Calculated properties

According to r²SCAN, ScGe3N5 in P21/m has a volume per atom of 13 Å³/atom.

At the r²SCAN level, LuTaRu<sub>4</sub>Sn<sub>2</sub> in P4/mmm shows a volume per atom of 16 Å³/atom.

According to r²SCAN, AlSi in P-3 has a computed band-gap energy of 0.0 eV.

According to r²SCAN+rVV10, Sc<sub>6</sub>Zr<sub>2</sub>S<sub>9</sub> in P-31m has a K<sub>0</sub> of 102 GPa.

According to r²SCAN, W<sub>2</sub>NiC<sub>2</sub> in P6<sub>3</sub>/mmc has a volume per atom of 11 Å³/atom.

At the HSE06 level, La<sub>5</sub>Cr<sub>5</sub>O<sub>14</sub> in C2/c shows a mass per unit volume of 6.72 g cm⁻³ and an energy above the convex hull of competing phases of 36 meV per atom.

According to r²SCAN, KFe4Sb12 in Im-3 has a mass per unit volume of 7.23 g cm⁻³, an energy above the convex hull of competing phases of 38 meV per atom, a crystal binding energy relative to isolated atoms of 2.98 eV/atom and a total density of states (TDOS) at E<sub>F</sub> of 0.36 per eV per atom.

At the r²SCAN+DMFT at 600 K with a fixed double counting level, Li2CoN in Immm (double counting: fixed, bands: r2scan, kelvin: 600) shows a minimum of the magnetic-ion character at the VBM and at the CBM (DMFT, 0 if gapless or if the gap is set by a wide band) of 0.00 %.